We ran RPBE on an adsorbed Mo monomer at a type-B step (triangular microfacet) on Ti(0001) (remark: the same calculation in r2SCAN+rVV10 missed its lab check on barriers; the adatom is metastable, as it's lower once it enters or rearranges the surface; it may sink or react before it hops) and found that its terrace hopping barrier, upper terrace is 0.139 eV, its activation energy for adatom hopping along the foot of the step is 0.215 eV, its step-descent barrier by exchange, from the upper step edge is 0.037 eV and its additional step-edge barrier for exchange descent, taken as descent saddle energy minus terrace saddle energy is -0.882 eV.